Computed values

ωB97M-V//PBE0-D3(BJ) in PySCF run on gas-phase reaction ScH3 + NH3 → ScH2(NH2) + H2 (remark: not checked against measurements; the reactants first form a complex; the barrier from the reactants' complex may be much higher) finished: ΔH‡ (298 K), one step, relative to separated reactants = -70.1 kJ mol⁻¹
PBEsol run on hydroxylated α-Al2O3(0001), with 15.3 bridging OH per nm², band of the C-H stretch of CH bonded to two C and Hf (the higher in wavenumber of 2 such; 4 modes per cell) at the reacting site after the step O-H* + Hf(MeCp)2Me(OMe) → O-Hf(MeCp)2(OMe)* + CH4, 1.4 nm² cell (remark: the product may have lower forms) finished: mean length of the bonds involved in the stretch = 1.092 angstrom
r2SCAN ΔSCF run on amorphous In-Ga-Zn oxide (In:Ga:Zn = 10:1:1), defect-free (remark: such values missed their lab check; a learned potential made the glass) finished: change in the mean binding-energy difference O 1s less Ga 2p (relative to crystalline β-Ga2O3, mean over 4 quenched samples) = -0.44 eV, change in the mean binding-energy difference O 1s less Ga 2p (relative to crystalline β-Ga2O3, lowest of 4 quenched samples) = -0.54 eV, change in the mean binding-energy difference O 1s less Ga 2p (relative to crystalline β-Ga2O3, highest of 4 quenched samples) = -0.34 eV, 1σ variation of the shift in mean ΔBE(O 1s − Ga 2p) across 4 quenched models = 0.09 eV, change in the mean binding-energy difference O 1s less In 3d (relative to crystalline In2O3, mean over 4 quenched samples) = -0.10 eV, change in the mean binding-energy difference O 1s less In 3d (relative to crystalline In2O3, lowest of 4 quenched samples) = -0.16 eV
DD-PBE0 on HSE06 geometries run on monoclinic ZrO2 (P21/c), interstitial N, charge -2, spin 1/2, about C1 symmetry, nucleus: O with 4 Zr at 2.11 to 2.27 Å, 2.67 Å from the atom with the most spin (remark: this charge is never the stable one) finished: Fermi contact hyperfine coupling a_iso of ¹⁷O = -10.4 MHz, uniaxial hyperfine constant b of the oxygen-17 nucleus (A∥ = a + 2b) = -2.40 MHz, electric quadrupole interaction constant eQV_zz/h of O-17 = -0.88 MHz, integrated spin magnetization in the atom's Voronoi volume = 0.013 electrons
HSE06 on r2SCAN geometries run on amorphous multicomponent oxide with In, Ga and Zn cations in a mole ratio of 5:1:3, O atom (bonded to 2 In and 2 Zn; 3.86 Å from the defect) at interstitial H (charge +1; as a hydroxyl; nearest metals Zn at 2.4 Å, In at 2.5 Å, In at 2.8 Å, In at 3.0 Å and In at 3.1 Å) (remark: such values missed their lab check; a learned potential made the glass) finished: ¹⁷O C_Q = -1.38 MHz
HSE06 run on F_O in amorphous Ga-Zn oxide (Ga:Zn = 1:5), O site, original bond lengths 1.87 Å (Ga) and 2.02, 2.03, 2.12 Å (Zn) (remark: a learned potential made the glass; not checked against measurements; one site in one model) finished: energy of reaction of ½F₂ with the oxygen vacancy of charge 0 to give a filled site of charge +1 (Fermi level at the bottom of the conduction band, negative if energetically favourable) = -4.38 eV, energy of reaction of ½F₂ with the oxygen vacancy of charge +2 to give a filled site of charge +1 (Fermi level at the bottom of the conduction band, negative if energetically favourable) = -4.47 eV
HSE06 on r2SCAN geometries run on amorphous-phase InGaZnO₄, Ga atom (bonded to 4 O; 3.05 Å from the defect) at interstitial H (charge -1; as H on metal; nearest metals In at 1.8 Å, In at 2.0 Å, Ga at 3.0 Å, Ga at 3.0 Å and In at 3.1 Å) (remark: such values missed their lab check; a learned potential made the glass; usually not the lowest form at this charge; includes a lasting rearrangement of the glass) finished: ⁷¹Ga quadrupolar coupling constant C_Q = 20.9 MHz
HSE06 on r2SCAN geometries run on indium zinc oxide (amorphous, 1 In per 3 Zn), Zn atom (bonded to 4 O at 1.87 to 2.03 Å), melt-quench model no. 3, without defects (remark: such values missed their lab check; a learned potential made the glass; the sign means little, as η is near 1) finished: C_Q(⁶⁷Zn) = -26.5 MHz
r2SCAN run on indium zinc oxide (amorphous, 2 In per 1 Zn), 11 non-hydroxyl O atoms (those within 4 Å of the defect) at interstitial H (charge -1; as a hydroxyl; nearest metals In at 2.6 Å, Zn at 2.7 Å, In at 2.7 Å, In at 2.7 Å and Zn at 2.8 Å) (remark: not checked against measurements; a learned potential made the glass; it may ionize in a larger cell; metals trap two of the electrons, and in HSE06 such forms are almost never as stable as charge +1; without the cell's charged background, about 0.2 eV higher per unit of positive charge) finished: average defect-induced change in the initial-state O 1s binding energy of the same atoms = -0.07 eV
r2SCAN+rVV10 run on a free-standing (110) film of 8 cation layers cut from monoclinic (P21/c) HfO2, with 3 HF taken up on each face per 38 Å² cell (remark: not checked against measurements) finished: avg. bond length (cation layer no. 1 from the surface, top/bottom avg.) = 2.096 angstrom, avg. bond length (cation layer no. 2 from the surface, top/bottom avg.) = 2.118 angstrom, avg. bond length (cation layer no. 3 from the surface, top/bottom avg.) = 2.127 angstrom, avg. bond length (cation layer no. 4 from the surface, top/bottom avg.) = 2.126 angstrom
PBEsol run on Rh (FCC) Sigma 11 (771̄)/(5̄5̄7)[11̄0] asymmetric tilt GB (remark: not checked against measurements; the work of separation may be too high; may not be converged) finished: W_sep = 4.15 J/m^2
r2SCAN on r2SCAN+rVV10 geometries run on adsorbate-free Ru(0001), surface Ru atom (bonded to 9 Ru, and to Cl and Si of the adsorbate; level with the adsorbate-free surface's top heavy atom) beside reacted SiCl4 (split into Cl3Si (on Ru) and Cl (on Ru)), θ = 0.99 nm⁻² (remark: other products may be lower) finished: ground-state partial charge on Ru from Bader analysis = 0.07 e, Ru Bader charge (core-hole state, incl. hole charge) = -0.21 e
HISS run on regular network Ga-O bond near the interface of a-InGa₃Zn₂O₈ with an a-Al₂O₃ overlayer, 1.3 Å into the amorphous Al2O3 from interface 1, total charge 0, reaction: among the atoms of Ga-O + H2, a step that breaks H-H and forms O-H and Al-H (remark: one path at one site in one model; a more direct path may be much lower; a higher saddle may be missing; not checked against measurements) finished: energy at the top of the minimum-energy path relative to the unreacted neutral site and isolated H₂ = 2.42 eV
r2SCAN-D4/SMD//B3LYP-D4 with 12 explicit outer waters run on ionization of [Sb(C₃H₂O₄)(OH)(H₂O)₂] in water to its conjugate base [Sb(C₃H₂O₄)(OH)₂(H₂O)]⁻ and H⁺, ligand, in any protonation state: malonate (remark: the same calculation in ωB97M-V/SMD missed its lab check; the method's mean absolute error on like measurements is 2.6 log units) finished: acidity constant pK_a at 25 °C = 5.9
PBEsol run on HfO₂:Er (Pca2₁, 6.25% cation-site substitution, 1.56% of O sites vacant for charge balance), 0 GPa, Hf₃₀Er₂O₆₃ quasirandom supercell, single configuration, single domain, 1-axis on the long axis, 3-axis on the polarization vector as defined from cubic fluorite (remark: not checked against measurements) finished: e33 = -1.25 C/m², e31 = -1.31 C/m², e32 = -1.33 C/m², e15 = -0.19 C/m², e24 = 0.65 C/m²
HSE06 (partly with r2SCAN force constants) + T-matrix and Boltzmann transport run on alpha-Ga2O3 (R-3c), Ta on Ga's site, charge +2, no free-carrier scattering, 1e20 defects/cm³, 300 K, relaxation-time approximation (remark: the same calculation in r2SCAN missed its lab check on dopants that give free carriers; the defect's scattering is probably a little low) finished: phonon frequency f_50 at 50% of the accumulated κph = 2.3 THz, MFP below which phonons contribute 50% of the lattice thermal conductivity = 53 nm
RPBE run on the Ca adatom on Ca/Si-terminated R-3m CaSi2(10-11), ideal cut, lowest-energy termination (remark: not checked against measurements; uses lower magnetic states in which it wasn't relaxed; this ideal face wouldn't be stable in equilibrium) finished: effective formation energy for the stoichiometric composition of the bulk at 300 °C, relative to that bulk = 0.47 eV
harmonic transition-state theory on r2SCAN+rVV10//rev-vdW-DF2 run on the reaction SiBr3* → SiBr2* + Br* on Mo(111) (remark: the same calculation in rev-vdW-DF2 missed its lab check on barriers) finished: log10(k1/s⁻¹), forward step, T = 200 °C = 10.7, log10(k1/s⁻¹), forward step, T = 300 °C = 11.0, log10(k1/s⁻¹), forward step, T = 400 °C = 11.3, common logarithm of the rate constant of the back reaction in s⁻¹ per site, at 300 °C and unit coverages = 1.2
r2SCAN+rVV10 run on Si-terminated bare CoSi₂(111) surface (outermost trilayer Si-Co-Si), Cl atom (bonded to Si of the surface) of reacted MoCl5 (split into Cl3Mo (on Co and Si), Cl (on Co and Si) and Cl (on Si)), θ = 0.91 nm⁻² (remark: other products may be lower) finished: Cl–Si bond length to the surface = 2.08 angstrom, height along the surface normal, measured from the adsorbate-free slab's topmost heavy atom = 1.9 angstrom
r2SCAN ΔSCF on r2SCAN+rVV10 geometries run on TiSi₂(001) (Strukturbericht C54, clean surface), surface Ti atom (bonded to 8 Si, and to Cl of the adsorbate; 0.1 Å above the adsorbate-free surface's top heavy atom) beside intact adsorbed HfCl4, θ = 0.64 nm⁻² (remark: its lab check passed, but had no case like this; the thin slab distorts; the surface is metastable, as it has a lower form; partly dissociated, with a bond stretched by over 18%; its calibration, in a metal, may not carry over) finished: Ti 2p3/2 core-electron binding energy (CEBE) from EF on a scale anchored to one measured line = 454.11 eV
LAK + Landauer transport run on Si at 6.9 atoms per nm² sandwiched by CsCl-type NiAl(110) on either side, from bottom to top, no twist between close-packed directions (remark: the same calculation in r2SCAN missed its lab check on sharp joins of pure metals; an idealized interface; a lower structure may exist) finished: AR = 0.677 fΩ m², R̄ = 40.9 %, specific Landauer conductance (per unit area) = 0.6051 ×10¹⁵ S/m²
r2SCAN run on ZrO₂ (polar orthorhombic, Pca2_1) co-doped with La on 6.25% and Ti on 3.12% of cation sites, with charge-compensating vacancies on 1.56% of the O sublattice, stress-free, one SQS (Zr₂₉La₂TiO₆₃), homogeneous switching, polar layers become spacers and spacers become polar (remark: the same calculation in r2SCAN+rVV10 missed its lab check; real films switch at far lower fields) finished: forward intrinsic coercive field (maximum-slope estimate from the switching path) = 6.8 MV/cm, homogeneous-switching coercive field from the path's steepest slope, backward = 7.3 MV/cm
ωB97M-V//ωB97X-D3(BJ) run on gas-phase ion-pair formation e⁻ + BMe(NEtMe) → BMe⁺ + NEtMe⁻ + e⁻ (remark: not checked against measurements) finished: thermochemical threshold at 0 K = 12.21 eV
r2SCAN+rVV10 run on Y dopant on the Al sublattice at the (213̄0)-plane 180° domain wall in wurtzite AlN, -2% biaxial basal-plane strain, IDB* whose step shifts kinks spaced 2½ cells apart, defect in charge state 0, 81 Å² of boundary per defect (remark: not checked against measurements; a deeper place may be missing) finished: defect-to-DW binding energy (positive means attraction) = 0.078 eV
PBE0-D3(BJ) on r2SCAN+rVV10 geometries run on vitreous Al₂SiO₅, reaction Si-O + H2O → Si-OH + H-O of one molecule with one Si-O bond, for the bond with the lowest-lying transition state identified (remark: barely checked against measurements; a learned potential made the glass; probably about 0.2 eV too low, to judge by coupled cluster on molecules; the search is unsure in glasses with a metal; the attacked bond doesn't fully break; includes the molecule's move from another atom, where it may react more easily) finished: Ea (from the molecule's lowest state next to the bond) = 0.34 eV
r2SCAN run on alpha-quartz SiO2 (P3221), Hg on Si's site, net spin 1 μB at charge -1 and 0 μB at charge -2, in a metastable form at charge -1 (remark: such energies were too low in their lab check) finished: vertical photoluminescence energy for electron capture at charge -1 = 2.66 eV, vertical electron photoionization energy of the defect in charge state -2 = 4.31 eV, vertical optical emission energy, defect to valence band, charge -2 before capture = 2.29 eV, vertical absorption energy for exciting a valence band electron to the defect at charge -1 = 3.95 eV
HSE06 on r2SCAN geometries run on amorphous multicomponent oxide with In, Ga and Zn cations in a mole ratio of 5:1:6, O atom (bonded to 3 In and 1 Zn at 1.99 to 2.26 Å), melt-quench model no. 2, without defects (remark: such values missed their lab check; a learned potential made the glass) finished: ¹⁷O C_Q = 3.35 MHz
PBE0-D3(BJ) run on gas-phase reaction GeHI3 → GeI3 + H finished: Ge-H bond length to the leaving ligand in the reactant = 1.524 angstrom, overall Wiberg-Mayer bond order between the leaving ligand and the rest of the complex = 0.88, relaxed force constant of the breaking bond = 271 N/m, atoms-in-molecules (AIM) charge on the leaving ligand in the reactant = -0.27 e, non-ZPE-corrected dissociation energy to fragments in their unrelaxed geometries = 296 kJ mol⁻¹
PBEsol run on AlN (aluminium nitride), Sᵢ migration, path: the lowest for long-range travel, charge 0 (remark: not checked against measurements) finished: lowest principal value of the elastic dipole difference, saddle point minus orientation-averaged ground state (positive = expansive) = -4.1 eV, intermediate principal component of the activation elastic dipole, saddle point minus orientation-averaged ground state (positive if it expands the crystal) = -2.0 eV, maximum eigenvalue of the elastic dipole difference P_saddle − ⟨Pgs⟩, with ⟨ ⟩ the average over orientations (positive = expansive) = 9.5 eV
PBEsol on HSE06 geometries run on 4H-carborundum, substitutional Zn on the Si site (Zn_Si), 4H polytype, charge 0, spin 1, on the hexagonal site of Si, about Cs symmetry, nucleus: Si with 4 C at 1.85 to 1.89 Å, 1.85 Å from the atom with the most spin, mean of 2 alike (remark: the isotropic part lacks core polarization) finished: A_iso(²⁹Si) = 5.80 MHz, anisotropic ²⁹Si hyperfine constant b (A∥ = a + 2b) = -0.44 MHz
HSE06 run on SrAu₂Ge₂ (I4/mmm), r2SCAN-optimized geometry finished: specific Sharvin conductance, (001) plane = 0.618 ×10¹⁵ S/m², specific Sharvin conductance, (100) plane = 0.467 ×10¹⁵ S/m², specific Sharvin conductance, (110) plane = 0.449 ×10¹⁵ S/m², specific Sharvin conductance, (101) plane = 0.489 ×10¹⁵ S/m², specific Sharvin conductance, (111) plane = 0.467 ×10¹⁵ S/m²
rev-vdW-DF2 run on clean anatase TiO₂(101) surface, ordered monolayer of the thiol C10H5F17S (R-SH → RS* + H*, R = 1H,1H,2H,2H-perfluorodecyl, H* on a surface anion), surface density 2.07 molecules per nm², 2 in each cell (remark: not checked against measurements; protons moved, so the layer isn't quite the equation's product) finished: monolayer formation energy per molecule from the uncoated substrate and the vapor (negative values favorable) = -1.47 eV, reaction energy per unit area relative to the uncoated surface and gas-phase molecules (negative = favorable) = -3.0 eV/nm²